Task: estimate the r2SCAN+rVV10 result for PaYSe4 (C2/m, no. 12) (at 600 K).
Answer: lattice thermal conductivity within one 100 nm grain (a) 1.1 W/(m K), lattice thermal conductivity within one 100 nm grain (b) 3.1 W/(m K) and lattice thermal conductivity within one 100 nm grain (c) 2.6 W/(m K)

Q: What does r2SCAN+U+rVV10 give for Mn2K3Cl7 (I4/mmm, no. 139)?
A: The volume is 26.4 Å³/atom.